Calculated properties

## AgBi2K5 (P63/mmc, #194)
PET-MAD, harmonic (on a structure that the potential relaxed and DFT didn't) results
frequency of the softest zone-centre optic mode with a machine-learning interatomic potential (negative when imaginary): -6 cm-1
maximum phonon frequency at Γ from a machine-learned interatomic potential (no NAC): 177 cm-1
lowest vibrational wavenumber among modes that double the unit cell (machine-learned force field, negative when imaginary): -18 cm-1
most negative phonon frequency (MLIP, 0 if no imaginary modes): -18 cm-1
maximum phonon frequency (machine-learning potential): 177 cm-1

## Ba2Ag5Zn5 (Amm2)
DFT (r2SCAN) results
net magnetic moment μ: 0.00 μB per atom